An ultrathin sheet of PbZnSeTe (space group P3m1) (thickness 1 layer) was studied in rVV10, where its cleavage energy equals 0.4 J/m^2.
Within rVV10, a sheet of GaSBr (space group Pmn21) (1 layer) is found to have a cleavage energy of 0.3 J/m^2.
Within MACE-MPA-0+D3(BJ) (machine-learned potential), an ultrathin sheet of BSe (boron monoselenide) (space group R3m) (thickness 1 layer) is found to have a cleavage energy of 0.1 J/m^2.
An ultrathin sheet of ordered Hf0.75Ti0.25S2 (space group R-3m) (3 layers thick) was studied in HSE06+D3, where its cleavage energy equals 0.3 J/m^2.
Within rVV10, an ultrathin sheet of Mo2VSe5Te (space group Cm) (thickness 1 layer) is found to have a cleavage energy of 0.5 J/m^2.
Within rVV10, a sheet of Ga4TeSeS2 (space group Pm) (3 layers) is found to have a cleavage energy of 0.3 J/m^2.
Within rVV10, a sheet of Sb4STe5 (space group Cm) (3 layers) is found to have a cleavage energy of 0.4 J/m^2.
Within r2SCAN+rVV10, an ultrathin sheet of HfTi2Se6 (space group P-31m) (2 layers thick) is found to have a cleavage energy of 0.3 J/m^2.
Within rVV10, an ultrathin sheet of SbSeCl (space group P3m1) (2 layers thick) is found to have a cleavage energy of 0.4 J/m^2.
A sheet of SnTe (space group Pnma) (1 layer) was studied in rVV10, where its cleavage energy equals 0.5 J/m^2.
An ultrathin sheet of ZrSn2S4Se2 (space group C2/m) (2 layers thick) was studied in HSE06+D3, where its cleavage energy equals 0.2 J/m^2.
An ultrathin sheet of TiCl2 (titanium dichloride) (space group C2/m) (thickness 1 layer) was studied in r2SCAN+D3(BJ), where its cleavage energy equals 0.3 J/m^2.
A sheet of InSbSSe2 (space group P3m1) (1 layer) was studied in PET-OMat-S+D3(BJ) (machine-learned potential), where its cleavage energy equals 0.4 J/m^2.
A sheet of ZrOTe (space group P4/nmm) (2 layers) was studied in rVV10, where its cleavage energy equals 0.4 J/m^2.
Within rVV10, an ultrathin sheet of MgTe (magnesium telluride) (space group R-3m) (thickness 1 layer) is found to have a cleavage energy of 0.3 J/m^2.
Within rVV10, a sheet of NbSeTe (space group R3m) (3 layers) is found to have a cleavage energy of 0.5 J/m^2.